DFT results

| formula | symmetry | theory | computed E_gap [eV] |
|---|---|---|---|
| ilmenite-type ZnSiO3 | R-3 | r2SCANh | 5.80 |